{"formula": "YbNi₄As₂", "sg": "P4₂/mnm, no. 136", "xc": "DFT (r2SCAN)", "volume [Å³ per atom]": 13.7}
{"formula": "ordered HfSiTe₀.₅S₀.₅", "sg": "P4mm, no. 99", "xc": "r²SCAN+rVV10", "volume [Å³ per atom]": 19.1}